Be4BPS4 (Pmn21, no. 31); r²SCAN; formation enthalpy: -1.0 eV atom⁻¹
Ba3Y2Zr2Si16N28 (Pm); r²SCAN; compression modulus: 196 GPa
Sm3Ni3Sb4 (I-43d); r²SCAN; formation enthalpy: -0.9 eV atom⁻¹
Rb16K16NaO8Cl15 (P2, no. 3); r²SCAN+rVV10; magnetic moment: 0.0 μB per atom
PdPtGaAl intermetallic (P21, no. 4); r²SCAN; magnetic moment: 0.0 μB per atom
GeSiO4 (Cmmm, no. 65); r²SCAN; average volume per atom: 9 A^3/atom
Ag2GeO3 (Pbcm, no. 57); r²SCAN; compression modulus: 56 GPa
Cu2Sb-type MnAlGe (P4/nmm), (111) surface; r²SCAN; specific surface energy: 1.2 J/m^2